Computed values

| Formula | System | Theory | ⁶⁹Ga nuclear quadrupole coupling eQV_zz/h [MHz] | Voronoi spin population of the atom [electrons] |
|---|---|---|---|---|
| α-gallium nitride | nitrogen antisite on the gallium site, charge +1, spin 1/2, about C3v symmetry, nucleus: Ga with 4 N at 1.91 to 2.04 Å, 2.91 Å from the atom with the most spin, mean of 3 alike | PBEsol on HSE06 geometries | 26.5 | 0.018 |